## polar orthorhombic (Pca21) Hf0.5Zr0.5O2 with Ti on 12.5% of the cation sites, clamped to the polar phase's (001) plane at -2% biaxial strain, in its own lowest orientation, one quasi-random Hf14Zr14Ti4O64 cell
r2SCAN+rVV10 results
ECN(Ti): 5.9
mean bond length at Ti sites: 2.004 angstrom
ECN(Hf): 6.7
mean bond length at Hf sites: 2.126 angstrom
ECN(Zr): 6.7
mean bond length at Zr sites: 2.140 angstrom

## anatase TiO₂ co-doped with 2 Zn and 4 Sb on Ti sites per 12 formula units, lowest arrangement found, stress-free, space group Cc
r2SCAN+rVV10 results
remark: not checked against measurements
effective co-ordination number of titanium: 5.7
maximum displacement of titanium atoms from their ideal sites: 0.10 angstrom
average distance from Sb to its bonded neighbors: 1.966 angstrom
smallest nearest-neighbor distance around Sb: 1.944 angstrom
effective co-ordination number of antimony: 6
maximum displacement of antimony atoms from their ideal sites: 0.03 angstrom